* Cd1 Cl2 I1 In1 [P21/m]: r2SCAN+rVV10 shifted to the HSE06 gap real part of the refractive index for E ∥ b at 589 nm 2.29, index of refraction at 589 nm for light polarized 16° from the c-axis 2.34, refractive index at 589 nm in a direction 21° from the a axis 2.39
* Al1 Br1 Cl4 Sn1 [C2/m]: r2SCAN+rVV10 shifted to the HSE06 gap real part of the refractive index for E ∥ b at 589 nm 1.85, index of refraction at 589 nm for light polarized 32° from the c-axis 1.86, refractive index at 589 nm in a direction 57° from the a axis 1.91
* ordered Hf0.5Zr0.5O2 [P-1]: r2SCAN shifted to the HSE06 gap index of refraction at 589 nm for light polarized 9° from the c-axis 2.08, refractive index for 589 nm light polarised at an angle of 7° to the b-axis 2.15, refractive index at 589 nm in a direction 20° from the a axis 2.16
* Al1 O4 Sc1 Zn1 [Imma]: r2SCAN shifted to the HSE06 gap refractive index at 589 nm for light polarized along a 1.87, real part of the refractive index for E ∥ b at 589 nm 1.93, refractive index n in the crystallographic c direction at λ = 589 nm 1.89
* Ba1 Br1 N1 Sr1 [R3m]: r2SCAN+rVV10 shifted to the HSE06 gap n(E ⊥ c) at 589 nm 2.38, refractive index n in the crystallographic c direction at λ = 589 nm 2.33
* Ag1 Ga1 La2 S5 [Cmc21]: r2SCAN shifted to the HSE06 gap refractive index at 589 nm for light polarized along a 2.88, real part of the refractive index for E ∥ b at 589 nm 2.88, refractive index n in the crystallographic c direction at λ = 589 nm 2.89
* C15H15NO4 [P-1]: r2SCAN+rVV10 shifted to the HSE06 gap refractive index at 589 nm in a direction 32° from the a axis 1.64, index of refraction at 589 nm for light polarized 48° from the c-axis 1.90, refractive index for 589 nm light polarised at an angle of 34° to the b-axis 1.99
* Ac3 O8 Pr1 Rb4 [R-3m]: r2SCAN shifted to the HSE06 gap n(E ⊥ c) at 589 nm 1.91, refractive index n in the crystallographic c direction at λ = 589 nm 1.83
* Pb4 Ra1 Se5 [Immm]: r2SCAN+rVV10 shifted to the HSE06 gap refractive index at 589 nm for light polarized along a 4.50, real part of the refractive index for E ∥ b at 589 nm 4.68, refractive index n in the crystallographic c direction at λ = 589 nm 4.24
* Ag1 Ba1 Se1 Te2 Y1 [C2/m]: r2SCAN+rVV10 shifted to the HSE06 gap refractive index at 589 nm for light polarized along a 3.04, refractive index at 589 nm normal to the ab plane 3.08, real part of the refractive index for E ∥ b at 589 nm 3.16
* Cd4SiS6 [Cc]: r2SCAN shifted to the HSE06 gap real part of the refractive index for E ∥ b at 589 nm 2.42, index of refraction at 589 nm for light polarized 35° from the c-axis 2.43, refractive index at 589 nm in a direction 55° from the a axis 2.44
* orthorhombic CaVO3 [Pnma]: r2SCAN+U shifted to the HSE06 gap refractive index at 589 nm for light polarized along a 3.19, real part of the refractive index for E ∥ b at 589 nm 2.51, refractive index n in the crystallographic c direction at λ = 589 nm 3.09